First-principles data

Calculations on Au10 Co2 In1 Sn3 in No. 8 ((110)-layered antiferromagnetic order) with PBEsol yield a density ρ of 15.12 g cm⁻³ and a mean NN distance of 2.733 Å. Calculations on Ba4SbTe2I in I4/mmm with r²SCAN yield a density ρ of 4.890 g cm⁻³, a mean NN distance of 3.476 Å, a lattice parameter a of 7.074 Å, a cell parameter along the c axis of 14.29 Å and a ⟨dNN⟩ (I site, 6-fold coordination) of 3.617 Å. With PBEsol, we obtain for Ga1 Li2 Mn1 Se4 in No. 10 ((100)-layered antiferromagnetic order) a density ρ of 5.108 g cm⁻³ and a mean NN distance of 2.580 Å. With PBEsol, we obtain for Ag1 Al1 Cu1 Mn1 in No. 216 (+1% (001) biaxial strain) a density ρ of 7.454 g cm⁻³, a mean NN distance of 2.637 Å, a minimum distance from Ag to its nearest neighbors of 2.637 Å, a longest center-to-vertex distance in the Ag coordination polyhedron of 2.637 Å and a perpendicular strain ε⊥ along the (001) normal of -1.746 %.